First-principles data

Within LAK with a full core hole on r2SCAN geometries, an O atom (neighbours Zn at 2.04 Å (which has 4 O), In at 2.16 Å (5 O), In at 2.25 Å (5 O), In at 2.27 Å (6 O); 2.88 Å from the defect) at an O vacancy (charge 0; the missing O was bonded to 2 In and 2 Ga; nearest metals Ga at 1.5 Å, Ga at 1.9 Å, In at 2.4 Å, In at 2.5 Å and Zn at 3.5 Å) in amorphous 4:2:3 indium-gallium-zinc oxide (smeared by 1 eV, energy axis anchored to the peak position measured for ZnO) (remark: not checked against measurements; a learned potential made the glass; it may ionize in a larger cell) is found to have a peak cross-section of the O K-edge absorption (1st of 2 peaks) of 1.20 Mb and a peak cross-section of the O K-edge absorption (2nd of 2 peaks) of 0.61 Mb.

The reaction Zn(CH3)2(g) → ZnCH3* + CH3* (dissociative adsorption; ZnCH3 goes to the As atom and CH3 to the Al atom) at two bonded surface atoms (bare Al and bare As) on clean AlAs(110) surface (surface supercell of 1.36 nm²) was studied in r2SCAN+rVV10 (remark: this method missed its lab check on barriers; no saddle was found; the barrier from the intact adsorbed state is unknown), where its activation barrier (from the start of the path) equals 0.00 eV.

SiI4* → SiI3* + I* on the Si-terminated tetragonal MoSi2(112) surface was studied in harmonic transition-state theory on rev-vdW-DF2 (remark: this method missed its lab check on barriers; the saddle is mainly another motion than the bond's breaking), where its log10 of the backward rate constant in s⁻¹ (300 °C, per site at unit coverages) equals 3.4 and its log10 of the reaction probability per collision from the gas (300 °C) equals 0.0.

Within DFT-r2SCAN, wurtzite AlN co-doped with Sr (4.17% of cation sites) and Sn (4.17% of cation sites) (fully relaxed Al44Sr2Sn2N48 supercell, one special quasi-random structure) (remark: the same calculation in r2SCAN+rVV10 missed its lab check) is found to have an optical permittivity perpendicular to c of 4.41 and an optical permittivity along c of 4.58.

A B interstitial defect (B_i) in zinc-blende Si0.5Ge0.5 (chemically ordered alloy, total spin moment of 0 μ_B in the +1 charge state and 1 μ_B in the 0 charge state, with the 0 state in a metastable geometry) was studied in DD-r2SCAN (remark: one charge is never the lowest (negative U); from an extrapolated curve; such values missed their lab check), where its relaxation energy (charge 0, from the geometry of charge +1) equals 0.61 eV and its Huang Rhys factor (charge 0, from the geometry of charge +1) equals 36.

the reaction Ru(Me-amd)2(CO)* → Ru(Me-amd)(CO)* + Me-amd* on Ru(10-11) (Me-amd: N,N'-dimethylacetamidinate) was studied in harmonic transition-state theory on optB88-vdW//rev-vdW-DF2 (remark: the same calculation in rev-vdW-DF2 missed its lab check on barriers), where its log10 of the forward rate constant in s⁻¹ (200 °C) equals 8.1, its log10 of the forward rate constant in s⁻¹ (300 °C) equals 9.2 and its log10 of the forward rate constant in s⁻¹ (400 °C) equals 9.9.

the reaction Ti(NH)I4* → TiI4* + NH* on N/Ti-terminated TiN(100) was studied in r2SCAN+rVV10//rev-vdW-DF2 (remark: the same calculation in rev-vdW-DF2 missed its lab check; the saddle has no imaginary mode on a rigid slab), where its activation barrier from the adsorbed reactant equals 2.23 eV.

the isolated neutral Al–Cl diatomic system (energetically lowest electronic state obtained) was studied in scalar-relativistic r2SCAN, where its highest occupied orbital energy (1.5 Å apart) equals -5.01 eV, its highest occupied orbital energy (1.6 Å apart) equals -5.18 eV and its highest occupied orbital energy (1.8 Å apart) equals -5.55 eV.

The ligand transfer O* + SOCl2 → O-SOCl* + Cl*, which hands Cl to a top In atom (originally bonded to 5 O) on bare bixbyite In2O3(111) (1.78 nm² cell) was studied in transition-state theory on RPBE//r2SCAN+rVV10 (remark: not checked against measurements; the barrier may be largely the molecule's release from another site; the ligand ends on another atom), where its log10 of the rate of crossing the barrier in s⁻¹ (from the gas at 1 Torr, per free site, 150 °C) equals -9.0, its log10 of the rate of crossing the barrier in s⁻¹ (from the gas at 1 Torr, per free site, 250 °C) equals -7.1 and its log10 of the rate of crossing the barrier in s⁻¹ (from the gas at 1 Torr, per free site, 350 °C) equals -5.8.

an As_2O≡Ga• centre near the interface of Al2O3 on Ga-terminated GaAs(001) (0.7 Å into GaAs from interface 1 (cation-terminated top (001) face of GaAs, in contact with Al2O3)) was studied in DFT-r2SCAN (remark: one site in one model; the same calculation in HSE06 failed its lab check on Si and SiC), where its transition level above valence band of GaAs (+1/-1) equals 0.85 eV.

the gas-phase dissociative electron attachment e⁻ + IrCp(C2Me2) → IrCp⁻ + MeC≡CMe (C2Me2: 2-butyne) was studied in PBE0-D3(BJ)//ωB97X-D3(BJ) (remark: not checked against measurements), where its thermochemical threshold energy at 0 K equals 3.35 eV.

A C atom (bonded to 2 H, O and C) of intact adsorbed EtOH on Ir(111) slab with a p(2×2) array of O adatoms in threefold fcc positions (¼ monolayer) (areal coverage of 0.98 per square nanometer) was studied in r2SCAN ΔSCF on r2SCAN+rVV10 geometries (remark: not checked against measurements), where its core-level C 1s binding-energy shift (relative to C bonded to 2 H, O and C in gaseous EtOH, after adding the adsorbate-free surface's work function) equals -0.60 eV, its initial-state part of the C 1s shift (relative to C bonded to 2 H, O and C in gaseous EtOH, after adding the adsorbate-free surface's work function) equals 1.58 eV and its final-state (screening) part of the C 1s shift (relative to C bonded to 2 H, O and C in gaseous EtOH, after adding the adsorbate-free surface's work function) equals -2.18 eV.